Simulation summary

Calculations on Ba2Ge2AsP3 (space group C2) (-1.6% uniaxial strain along [001]) with HSE06 yield a lattice constant a of 10.73 Å, a lattice constant b of 7.256 Å, a lattice constant c of 7.157 Å, a density of 4.630 g/cm³, a mean distance to the nearest neighbour of 2.555 Å and a shortest distance from P to its first shell of neighbours of 2.312 Å. Calculations on LiScTiCoCu2Al3 (space group No. 6) with BEEF-vdW yield a volume of 15 Å³/atom. Calculations on Sn2Cd3Se2Te3 (space group No. 12) with PET-OMAD-S (machine-learned potential) yield a lowest optical phonon at the zone centre (negative if imaginary) of 19.45 cm⁻¹. Calculations on V4CrSe4 (space group I4/m) with PET-OMat-S (machine-learned potential) yield a formation energy of -0.6 eV/atom. Calculations on CaInSb (space group No. 194) (at 2 GPa) with r2SCAN yield a volume of 27 Å³/atom. Calculations on Co3N (space group No. 182) (spins ferromagnetic) with r2SCAN yield a magnetic moment of 0.9 μB/atom. With HSE06, we obtain for Mn2AlB2 MAB phase (space group No. 65) (+2% uniaxial strain along [001], other dimensions held) a magnetic moment of 0.2 μB/atom. With HSE06, we obtain for Cs2TlBr3 (space group No. 71) a calculated band gap of 4.6 eV.